Computed values

Task: estimate the r²SCAN result for BiAu14Ag [P4/mmm, tetragonal].
Answer: calculated energy gap including spin-orbit interaction 0.00 eV

Q: What does r²SCAN give for In4Au4La3 [Immm, orthorhombic]?
A: The interband imaginary permittivity ε″ at 3 eV is 11 and the interband imaginary permittivity ε″ at 5 eV is 6.8.

Q: What does r2SCAN+rVV10 give for PaHgSrBr6 [P-31c, trigonal]?
A: The average volume per atom is 40.4 Å3/atom.

Q: What does r2SCAN+rVV10 give for RbCsGeOSe2 [P-1, triclinic]?
A: The electron effective mass for density of states calculations is 0.43 m0, the electron effective density of states (Nc) at 300 K is 7e+18 per cm³, the energy separation to the next conduction band is 1.16 eV, the m_h* is 3.2 m0, the hole DOS mass m_dh is 6.6 m0 and the 300 K effective density of valence-band states N_V is 4.3e+20 per cm³.

Task: estimate the r2SCAN+rVV10 result for C3H2CuN7 [P21/c].
Answer: convex hull distance ΔE_hull 245 meV atom⁻¹, cohesive energy of the solid 4.90 eV/atom and calculated density 2.59 g/cm³

Task: estimate the r2SCAN + SOC result for C12H30N8O6Pt [P-1, triclinic].
Answer: spin-splitting energy ΔE (VB) 0.00 meV, α (VB spin splitting) 0.00 eV Å, conduction-band spin splitting Δ_c 0.00 meV and spin-splitting strength α in the conduction band 0.00 eV Å

Task: estimate the r2SCAN+rVV10 result for C5H4OS3 [P21/c, monoclinic].
Answer: electron effective mass 6.80 m0

Task: estimate the r²SCAN result for GaSnTaO6 [P-31c].
Answer: energy offset between the first and second valence bands 0.00 eV

Task: estimate the r²SCAN result for LaIrGeO [P4/nmm].
Answer: minimum La–O interatomic distance 2.38 Å and minimum Ir–Ge interatomic distance 2.45 Å

Q: What does r2SCAN+U give for Ti2O3 [P-1, triclinic]?
A: The shear modulus μ is 72.3 GPa, the Young's modulus (Y) is 191 GPa, the transverse contraction ratio is 0.32, the calculated density is 4.40 g/cm³, the K is 174 GPa and the A_U is 0.54.
In the lab, Ti2O3 (R-3c) shows a shear modulus of 94.5 GPa, a density of 4.574 g/cm³ (X-ray) and a bulk modulus of 208 GPa. In the lab, Ti2O3 (α-Al2O3 type, R-3c) shows a Poisson's ratio of 0.303 (300 K, Hill average of single-crystal constants, ultrasonic pulse).

Task: estimate the r²SCAN result for La2Mg12Pt7 [P-6].
Answer: avg. Bader charge (La) 1.59 e, avg. Bader charge (Mg) 1.52 e and avg. Bader charge (Pt) -3.06 e

Q: What does r²SCAN give for Ta3Ti3Si4 [Amm2, orthorhombic]?
A: The DOS at E_F with SOC is 0.31 per eV per atom and the E_coh with spin-orbit coupling is 6.28 eV/atom.